Ba3PSb (Pmm2) by DFT-PBEsol -> formation energy -0.79 eV/atom
Rb3Ag3Bi2 (P-6m2) by LAK (remark: doubtful: it includes the strain energy of another functional's geometry) -> formation energy -0.02 eV/atom
NbSiC2 (P3m1), P3m1 order with 25% unlike pairs by optB88-vdW (remark: doubtful: it includes the strain energy of another functional's geometry) -> formation energy -0.01 eV/atom
CaAgAs (P6_3/mmc) by DFT-PBEsol -> formation energy -0.75 eV/atom